Crystal, Case, Theory, Remark, Minimum energy thermochemically required for the reaction at 0 K [eV]
electron-attachment-induced cleavage of vapor-phase ZrBr4 into neutral ZrBr3 and the atomic bromine anion, -, r2SCAN-D4//ωB97X-D3(BJ), not checked against measurements, 0.95
the gas-phase dissociative electron attachment e⁻ + Nb(NtBu)H2 → Nb(NtBu)H + H⁻, -, CCSD(T)//ωB97X-D3(BJ), not checked against measurements; some of this molecule's thresholds have a large triples correction, 2.30
electron-attachment-induced cleavage of vapor-phase SiFI3 into neutral SiI3 and the atomic fluorine anion, -, ωB97M-V//ωB97X-D3(BJ), not checked against measurements, 2.85
gas-phase ion-pair formation e⁻ + BH2(NEtMe) → BH2⁻ + NEtMe⁺ (rearranged) + e⁻, -, CCSD(T)//ωB97X-D3(BJ), not checked against measurements; a ground state's spin is unsure, 10.60
dissociative electron capture by gaseous Sn(O)H to give SnO⁻ and atomic hydrogen, -, ωB97M-V//ωB97X-D3(BJ), not checked against measurements, 0.18
gas-phase dissociative electron attachment e⁻ + GaMe2Br → GaMe2⁻ + Br, -, B2GP-PLYP-D3(BJ)//ωB97X-D3(BJ), not checked against measurements, 3.20
dissociative electron capture by gaseous SnHBr to give SnBr⁻ and atomic hydrogen, -, r2SCAN-D4//ωB97X-D3(BJ), not checked against measurements, 0.94
gas-phase dissociative ionization e⁻ + ZrCl(OEt) → ZrCl + OEt⁺ (rearranged) + 2 e⁻, -, PBE0-D3(BJ)//ωB97X-D3(BJ), not checked against measurements; a ground state's spin is unsure, 11.41
the gas-phase dissociative electron attachment e⁻ + Ti(C5Me5)(OMe)3 → Ti(OMe)3⁻ + C5Me5, -, r2SCAN-D4//ωB97X-D3(BJ), not checked against measurements, 3.01
the gas-phase ion-pair formation e⁻ + CrI2 → CrI⁺ + I⁻ + e⁻, -, B2GP-PLYP-D3(BJ)//ωB97X-D3(BJ), not checked against measurements, 7.49
"dissociative electron ionisation of an isolated NbOBr2 molecule giving neutral NbBr2, O⁺ and 2 outgoing electrons", -, r2SCAN-D4//ωB97X-D3(BJ), not checked against measurements, 21.15
the gas-phase ion-pair formation e⁻ + Ag(OH) → Ag⁺ + OH⁻ + e⁻, -, B2GP-PLYP-D3(BJ)//ωB97X-D3(BJ), not checked against measurements, 8.12
gas-phase ion-pair formation e⁻ + nPrOH → nPr⁺ (rearranged) + OH⁻ + e⁻, parent molecule: 1-propanol, r2SCAN-D4//ωB97X-D3(BJ), not checked against measurements, 9.32
electron-attachment-induced dissociation of gaseous TeS into Te⁻ and a neutral sulfur atom, -, ωB97M-V//ωB97X-D3(BJ), not checked against measurements, 1.26
dissociative electron capture by gaseous SO2Br to give SO2⁻ and atomic bromine, -, r2SCAN-D4//ωB97X-D3(BJ), not checked against measurements, -0.82
the gas-phase dissociative ionization e⁻ + Zr(NEtMe) → Zr⁺ + NEtMe + 2 e⁻, -, PBE0-D3(BJ)//ωB97X-D3(BJ), not checked against measurements; a ground state's spin is unsure; an atom's spin-orbit lowering may be too small, 9.80